Within r2SCAN+rVV10, Sn2SbO6 (#9) is found to have an atomic volume of 12.3 A^3/atom.

Within DFT-r2SCAN, NbOF (P2/m) is found to have an atomic volume of 15.4 A^3/atom.

Within DFT-r2SCAN, Al2Mn3 (#146) is found to have an atomic volume of 14.6 A^3/atom.

Within DFT-PBEsol, AuCo2Ti5C5 (#51) is found to have an atomic volume of 10.7 A^3/atom.

Within r2SCAN+U, CoLi2O2 (#142) is found to have an atomic volume of 9.7 A^3/atom.

Within DFT-r2SCAN, PdCa2Te (#63) is found to have an atomic volume of 28.2 A^3/atom.

Within DFT-r2SCAN, TaBiO5 (#9) is found to have an atomic volume of 12.8 A^3/atom.

Within DFT-r2SCAN, Mn13Si2 (#65) is found to have an atomic volume of 13.2 A^3/atom.

HfSc2MnSe6 (#163) was studied in r2SCAN+rVV10, where its atomic volume equals 23.6 A^3/atom.

Within DFT-r2SCAN, MnTi2Sc (#216) (non-spin-polarized) is found to have an atomic volume of 16.2 A^3/atom.

Within r2SCAN+rVV10, Zn2Cd2CuNi (#12) is found to have an atomic volume of 14.5 A^3/atom.

TiPtBiO6 (#14) was studied in r2SCAN+rVV10, where its atomic volume equals 11.8 A^3/atom.